First-principles data

| Compound | System | Method | Remark | lg(r_net / s⁻¹) per site, competing pathways excluded, T = 250 °C | lg(r_net / s⁻¹) per site, competing pathways excluded, T = 400 °C | lg(r_net / s⁻¹) per site, competing pathways excluded, T = 550 °C |
|---|---|---|---|---|---|---|
| amorphous SiO2 with 4.1 OH per nm² | reaction O-H* + MoO2Cl2 → O-MoO2Cl* + HCl at a full inhibitor layer of trimethoxy(phenyl)silane (bound by SiPh(OMe)3 + H* → SiC8H11O2* + CH4O; 2.1 per nm²), less one molecule per cell,, 1.45 nm² cell, gas at 10 Pa | transition-state theory on r2SCAN+rVV10 | not checked against measurements; one patch of a glass that a learned potential made; the reference layer relaxed to a lower form; the slab has a lower form; with estimated vibrations | 1.2 | 0.8 | 0.6 |